First-principles data

Calculations on the initial uptake of tricarbonyl(2,3-dimethylbutadiene)ruthenium after the inhibitor 3-hexyne (100 Pa; a layer with a one-molecule gap in each cell wherever it stays) on Ru(0001) (bare) versus SiOCH, represented by methylated amorphous SiO₂ with 2.8 Si–CH₃ and 1.4 OH per nm² (at 10 Pa precursor) with transition-state theory on rev-vdW-DF2//r2SCAN+rVV10 (no better than guessing on published processes) (remark: this method missed its lab check on sticking probabilities; first steps on ideal surfaces, not a film's selectivity; one patch of a glass that a learned potential made; the limits are for a further step that takes 1 s or no time; the slab may have a lower form; this approach missed its lab check on selectivity; uptake on Ru(0001) is rough; uptake on SiOCH may be too low) yield a lower limit of log10 of the uptake rate on Ru(0001) over that on SiOCH (250 °C) of -4.0, a lower limit of log10 of the uptake rate on Ru(0001) over that on SiOCH (350 °C) of -3.4, a upper limit of log10 of the uptake rate on Ru(0001) over that on SiOCH (250 °C) of -1.6 and a upper limit of log10 of the uptake rate on Ru(0001) over that on SiOCH (350 °C) of -1.0.